Calculated properties

compound, space group, system, method, remark, isotropic ¹¹⁵In hyperfine coupling a [MHz], axial ¹¹⁵In hyperfine coupling b (A∥ = a + 2b) [MHz]
bixbyite indium oxide, Ia3̄, "Ag-for-In substitution (Ag_In), charge +1, spin 1/2, on the In site with 6 O at a mean 2.18 Å, about Ci symmetry, nucleus: In with 6 O at 2.12 to 2.26 Å, 3.37 Å from the atom with the most spin, mean of 2 alike", r²SCAN on HSE06 geometries, the isotropic part lacks core polarization, -50.1, 0.78
cubic indium phosphide, F4̄3m, "P–N complex (P_In–N_P), charge +1, spin 1/2, about C3v symmetry, nucleus: In with 4 P at 2.55 to 2.56 Å, 4.43 Å from the atom with the most spin, mean of 3 alike", HSE06, this charge is never the stable one; the isotropic part lacks core polarization, -7.48, -0.28